DFT results

PBEsol predicts that tetragonal SnSi5 [I-4m2] (at 3 GPa) has a frequency of the lowest Γ-point optical mode (negative values denote imaginary frequencies) of 72.97 1/cm, a mean phonon thermal conductivity κph at a temperature of 300 K of 35.96 W/(m K), a 300 K lattice thermal conductivity (LTC) transverse to the c axis of 42.09 W/(m K) and a κl,avg (300 K, no isotope scattering) of 38.84 W/(m K).
SevenNet-l3i5 (machine-learned potential) gives LuAuF6 [R-3] (on the lattice of YAuF6) (remark: doubtful: it relaxed to a cell whose proportions differ from the given one's by over 8%) a frequency of the lowest Γ-point optical mode (negative values denote imaginary frequencies) of -96.07 1/cm.
r2SCAN+rVV10 predicts that hexagonal SnZnO2 [P63mc] has a frequency of the lowest Γ-point optical mode (negative values denote imaginary frequencies) of 15.86 1/cm.
HSE06 gives akimotoite (MgSiO3) [R-3] (+2.25% shear strain between [11-20] and [0001]) a frequency of the lowest Γ-point optical mode (negative values denote imaginary frequencies) of 283.8 1/cm.